First-principles data

* thermal atomic layer deposition of iridium on the Ir(111) surface from IrCp(C2H4)2 followed by N2H4, doses: 10 Pa for 2 s then 100 Pa for 10 s, with 5 s purges: a mean-field microkinetic model on RPBE//rev-vdW-DF2 (worse than guessing on published processes) (remark: this model missed its lab check; the model has no sink for the precursor's carbon, so any that stays limits growth; no growth of Ir; that may be false, as this functional puts deposition too far uphill) net growth per cycle of iridium at a deposition temperature of 100 °C 0.00 atoms/nm², net growth per cycle of iridium at a deposition temperature of 200 °C 0.00 atoms/nm², net growth per cycle of iridium at a deposition temperature of 300 °C 0.00 atoms/nm², net growth per cycle of iridium at a deposition temperature of 400 °C 0.00 atoms/nm²